Relaxed structures from a DFT study of H at the Σ3 (112)[1-10] symmetric tilt grain boundary in fcc Ir

They can include metastable forms and reference structures, such as a clean host or a free molecule. Learned potentials proposed many of the starting structures, and made any amorphous part.

A bicrystal and its third vector (HIr128), relaxed in r2SCAN:
129
Lattice="5.4376 6.6597 0.0019 -5.4376 6.6597 0.0017 0.0003 0.0069 25.5954" pbc="T T T"
Ir -0.681 1.606 0.538
Ir -3.4 8.265 0.542
Ir -0.681 8.266 0.54
Ir 2.038 8.265 0.54
Ir -4.759 6.098 1.375
Ir -2.041 6.098 1.374
Ir 0.678 6.097 1.376
Ir 3.397 6.098 1.375
Ir -0.681 3.862 2.007
Ir 2.038 3.862 2.009
Ir -0.68 10.521 2.008
Ir 2.037 10.521 2.008
Ir 0.678 1.664 2.842
Ir -2.04 8.323 2.842
Ir 0.678 8.323 2.841
Ir 3.397 8.324 2.842
Ir -3.4 6.098 3.699
Ir -0.681 6.097 3.699
Ir 2.037 6.097 3.701
Ir 4.757 6.098 3.7
Ir -2.041 3.88 4.39
Ir 0.678 3.88 4.392
Ir -2.04 10.54 4.392
Ir 0.678 10.54 4.39
Ir -0.682 1.67 5.215
Ir -3.4 8.329 5.219
Ir -0.68 8.329 5.216
Ir 2.037 8.329 5.216
Ir -4.76 6.113 6.037
Ir -2.041 6.113 6.037
Ir 0.678 6.114 6.04
Ir 3.397 6.114 6.037
Ir -0.682 3.881 6.743
Ir 2.038 3.881 6.744
Ir -0.681 10.54 6.748
Ir 2.037 10.54 6.748
Ir 0.678 1.664 7.568
Ir -2.04 8.323 7.567
Ir 0.678 8.324 7.568
Ir 3.396 8.324 7.567
Ir -3.399 6.112 8.389
Ir -0.681 6.115 8.392
Ir 2.037 6.115 8.393
Ir 4.755 6.112 8.389
Ir -2.041 3.893 9.083
Ir 0.678 3.896 9.079
Ir -2.041 10.553 9.083
Ir 0.678 10.553 9.085
Ir -0.685 1.667 9.936
Ir -3.398 8.328 9.94
Ir -0.681 8.332 9.946
Ir 2.037 8.332 9.946
Ir -4.761 6.123 10.767
Ir -2.042 6.131 10.781
Ir 0.678 6.136 10.777
Ir 3.397 6.131 10.78
Ir -0.695 3.908 11.387
Ir 2.051 3.906 11.392
Ir -0.681 10.558 11.418
Ir 2.034 10.558 11.417
Ir 0.682 1.688 12.236
Ir -2.042 8.387 12.252
Ir 0.678 8.388 12.252
Ir 3.395 8.383 12.251
H 0.451 3.292 13.205
Ir -2.046 5.068 13.336
Ir 0.679 5.114 13.323
Ir 3.395 5.064 13.337
Ir 0.677 11.723 13.338
Ir -3.391 7.228 14.181
Ir -0.685 7.247 14.182
Ir 2.041 7.246 14.184
Ir 4.746 7.226 14.178
Ir -2.043 2.812 14.815
Ir -2.043 9.472 14.815
Ir 0.678 9.473 14.814
Ir 0.678 2.777 14.877
Ir -3.401 5.008 15.643
Ir -0.687 5.023 15.65
Ir -0.682 11.667 15.645
Ir 2.042 5.022 15.653
Ir -4.759 7.241 16.508
Ir -2.039 7.238 16.508
Ir 0.678 7.24 16.509
Ir 3.395 7.238 16.508
Ir -0.684 2.8 17.211
Ir 2.042 2.8 17.216
Ir -0.681 9.458 17.203
Ir 2.037 9.458 17.204
Ir -2.04 5.007 18.022
Ir 0.678 5.012 18.026
Ir 3.397 5.007 18.022
Ir 0.678 11.668 18.025
Ir -3.4 7.223 18.848
Ir -0.681 7.224 18.849
Ir 2.038 7.223 18.848
Ir 4.757 7.223 18.847
Ir -2.042 2.797 19.557
Ir 0.679 2.798 19.558
Ir -2.037 9.457 19.561
Ir 0.679 9.454 19.557
Ir -3.4 5.013 20.373
Ir -0.681 5.013 20.376
Ir 2.038 5.013 20.378
Ir -0.68 11.673 20.376
Ir -4.759 7.224 21.204
Ir -2.04 7.224 21.202
Ir 0.679 7.225 21.202
Ir 3.398 7.224 21.201
Ir -0.681 2.783 21.892
Ir 2.038 2.783 21.895
Ir -0.68 9.442 21.896
Ir 2.037 9.442 21.896
Ir -2.04 5.008 22.751
Ir 0.679 5.009 22.753
Ir 3.398 5.008 22.751
Ir 0.679 11.669 22.754
Ir -3.4 7.206 23.588
Ir -0.68 7.207 23.586
Ir 2.038 7.207 23.586
Ir 4.758 7.206 23.586
Ir -2.039 2.782 24.218
Ir 0.679 2.782 24.22
Ir -2.04 9.442 24.22
Ir 0.679 9.443 24.221
Ir -3.399 4.951 25.053
Ir -0.681 4.951 25.053
Ir 2.039 4.951 25.055
Ir -0.68 11.611 25.054

A bicrystal and its third vector (HIr64), relaxed in r2SCAN:
65
Lattice="5.4376 0 0.0001 2.7188 6.6597 0.0041 0.0005 0.0154 25.6217" pbc="T T T"
Ir 2.039 1.606 0.541
Ir 4.758 1.606 0.541
Ir 3.398 6.099 1.378
Ir 6.117 6.099 1.378
Ir 2.039 3.863 2.008
Ir 4.758 3.863 2.009
Ir 0.68 1.664 2.843
Ir 3.398 1.665 2.842
Ir 4.758 6.097 3.703
Ir 7.476 6.097 3.703
Ir 3.398 3.88 4.393
Ir 6.117 3.88 4.392
Ir 2.039 1.669 5.217
Ir 4.758 1.669 5.217
Ir 3.398 6.114 6.04
Ir 6.117 6.113 6.04
Ir 2.039 3.88 6.748
Ir 4.758 3.88 6.748
Ir 0.68 1.664 7.57
Ir 3.398 1.662 7.568
Ir 4.758 6.113 8.393
Ir 7.476 6.113 8.393
Ir 3.399 3.89 9.083
Ir 6.118 3.893 9.086
Ir 2.041 1.669 9.943
Ir 4.756 1.668 9.942
Ir 3.398 6.123 10.78
Ir 6.118 6.134 10.781
Ir 2.051 3.907 11.402
Ir 4.746 3.91 11.401
Ir 6.121 1.688 12.244
Ir 3.396 1.721 12.26
H 5.917 3.292 13.222
Ir 6.118 5.12 13.338
Ir 3.393 5.082 13.353
Ir 2.043 0.591 14.203
Ir 4.753 0.591 14.204
Ir 3.395 2.825 14.837
Ir 6.118 2.797 14.904
Ir 4.752 5.034 15.672
Ir 7.482 5.033 15.674
Ir 0.681 0.599 16.532
Ir 3.399 0.596 16.534
Ir 2.045 2.819 17.246
Ir 4.755 2.818 17.243
Ir 3.4 5.026 18.047
Ir 6.118 5.029 18.051
Ir 2.04 0.582 18.874
Ir 4.759 0.581 18.874
Ir 3.401 2.814 19.594
Ir 6.119 2.816 19.585
Ir 4.758 5.031 20.404
Ir 7.478 5.031 20.403
Ir 0.681 0.584 21.23
Ir 3.4 0.584 21.228
Ir 2.038 2.802 21.925
Ir 4.76 2.802 21.925
Ir 3.399 5.027 22.78
Ir 6.118 5.03 22.782
Ir 2.041 0.566 23.614
Ir 4.758 0.566 23.613
Ir 3.399 2.801 24.249
Ir 6.118 2.803 24.25
Ir 2.04 4.971 25.082
Ir 4.759 4.971 25.082

A bicrystal and its third vector (HIr32), relaxed in r2SCAN:
33
Lattice="2.7188 0 0 0 6.6597 0.0074 0.0003 0.0284 25.6772" pbc="T T T"
Ir 2.03 1.607 0.542
Ir 0.67 6.101 1.379
Ir 2.03 3.864 2.008
Ir 0.67 1.666 2.843
Ir 2.03 6.098 3.703
Ir 0.67 3.882 4.392
Ir 2.03 1.671 5.217
Ir 0.67 6.116 6.04
Ir 2.03 3.883 6.75
Ir 0.67 1.665 7.57
Ir 2.03 6.115 8.393
Ir 0.67 3.89 9.084
Ir 2.03 1.669 9.942
Ir 0.67 6.128 10.785
Ir 2.03 3.923 11.391
Ir 0.671 1.685 12.261
H 0.661 3.307 13.265
Ir 0.67 5.144 13.364
Ir 2.03 0.613 14.246
Ir 0.67 2.817 14.957
Ir 2.03 5.064 15.723
Ir 0.671 0.624 16.581
Ir 2.03 2.849 17.313
Ir 0.671 5.056 18.099
Ir 2.03 0.608 18.927
Ir 0.671 2.84 19.651
Ir 2.03 5.057 20.457
Ir 0.671 0.612 21.282
Ir 2.03 2.83 21.983
Ir 0.671 5.058 22.836
Ir 2.03 0.595 23.669
Ir 0.671 2.831 24.307
Ir 2.03 5 25.137
